- Al<sub>2</sub>SnWO<sub>8</sub> in #8, +1.12% shear strain between [100] and [010]: PET-MAD-S 1.6 (machine-learned potential) strain energy 0.270 meV/atom, shearing stress 0.683 GPa